Simulation summary

compound & symmetry & case & theory & electron affinity (EA) [eV] \\
\hline
Sr2GaSbO6 & I4/m & (001) surface, ending in Sr2O2 over GaSbO4, from the bulk band edges & DFT-r2SCAN & 1.89 \\
In₂GeTe(101) & I-42d & terminated by a half-occupied layer of Te over In, from the bulk band edges & DFT-HSE06 & 4.79 \\
In4(P2S6)3 & P21/c & (100) surface, ending in 9 S over 3 P, from the bulk band edges & DFT-HSE06 & 4.31 \\
Ca2NI & P63/mmc & (10-12) surface, ending in half a plane of Ca over CaI, from the bulk band edges & DFT-HSE06 & 0.72 \\
TaAu₃Te₄(110) & P-43m & terminated by a half-occupied layer of Au₂Te₂ over AuTaTe₂, from the bulk band edges & DFT-HSE06 & 2.91 \\
CdMgGe₂P₄(001) & I-4 & terminated by a half-occupied layer of CdGe over 2 P, from the bulk band edges & DFT-HSE06 & 2.90 \\
Ag₂GeTe₃(11-1) & Cc & terminated by a half-occupied layer of Ag over Te, from the bulk band edges & r²SCAN+rVV10 & 4.75 \\
FeSbO4 & Cmmm & (010) surface, ending in O over FeSbO2, from the bulk band edges & r²SCAN+U & 5.73 \\